At the PBEsol+SOC level, a (0001) thin film of In3Ni2 (roughly 11 Å in thickness, outermost In sites occupied by Ag) shows a density of states within about 0.2 eV of the Fermi level of 0.574 states/eV per atom. At the DFT-LDA level, Mo2NbO8Ta (Cmm2, orthorhombic) shows a volume of 11.1 Å³ per atom. At the r²SCANh level, a neutral iron-site vacancy (V_{Fe}) in FeKSe2 (C2/c, monoclinic) (supercell size: 32 atoms) (remark: doubtful) shows a calculated widest gap near the Fermi level of 0.762 eV. According to DFT (PBEsol), a CuFeMgMo(110) slab (P4mm, tetragonal) (7.5 Å slab) has a density of states within about 0.2 eV of the Fermi level of 0.764 states/eV per atom, a spin polarisation near the Fermi level of -27.54 % and a largest spin moment on one atom of 2.665 μB. At the PET-OMat-S (machine-learned potential) level, the (010) surface of CoNiSi2 (Pmc21) (11.6 Å film) shows a surface energy of 2.89 J/m². At the revPBE level, a β-tin(100) slab (8.9 Å slab) shows a work function of 3.99 eV. In the lab, the (100) surface of Sn (I41/amd) shows a work function of 4.4 eV ((100) face). According to r2SCAN meta-GGA, Ru4Pb4O13 (I-4m2) has a density of states within about 0.4 eV of the Fermi level of 0.524 states/eV per atom. According to MACE-MPA-0 (machine-learned potential), a substitutional phosphorus impurity at the selenium site (P_{Se}) in CdPbSeTe (R3m, rhombohedral) (on 1 of 7 sublattice sites) has a substitution energy of 1.56 eV. According to DFT (PBE), a substitutional zinc impurity at the copper site (Zn_{Cu}) in Al5CuTaW (P4/mmm, tetragonal) (on 1 of 4 sublattice sites) has a lattice constant a of 3.806 Å, a lattice constant c of 8.450 Å, a mean distance from the doped site to its 12 nearest neighbours of 2.786 Å and a change in volume per atom of 0.272 %. According to DFT (PBE), the (11-20) surface of ZnFeTe2 (P-3m1) (8.3 Å film) (remark: doubtful) has a density of states within about 0.2 eV of the Fermi level of 0.928 states/eV per atom. At the r2SCAN meta-GGA level, rock-salt silver chloride shows a mean electronic relative permittivity of 4.526, a long-wavelength refractive index (mean over directions) of 2.127 and a birefringence (extraordinary less ordinary index) of 0.000. As measured, it has an electronic permittivity of 4 (square of refractive index) and a refractive index of 2. At the revPBE level, a GePd2Si(100) slab (Pmn21, orthorhombic) (5.2 Å slab) shows a density of states within about 0.2 eV of the Fermi level of 0.376 states/eV per atom. According to DFT (PBEsol), a substitutional indium impurity at the tin site (In_{Sn}) (4-fold site) in tin nitride (I41/amd, tetragonal) (on 1 of 12 sublattice sites) (remark: doubtful: the run may have ended in a false, metastable or unconverged electronic or spin state) has a net spin moment of the cell of 0.000 μB and a largest spin moment on one atom of 0.000 μB. At the PBE0@PBE level, S3SnSr (Pnma, orthorhombic) shows a calculated smallest direct gap of 2.452 eV. According to rSCAN, Al5Ga3P7Sb (Cm, monoclinic) (remark: doubtful: it includes the strain energy of another functional's geometry) has an energy of mixing from Ga8P7Sb and Al8P7Sb in the Cm structure of 5.464 meV/atom. According to DFT (PBEsol), a Ge4S2SeTe(010) slab (Cm, monoclinic) (4.0 Å slab) has an electron affinity of 3.99 eV.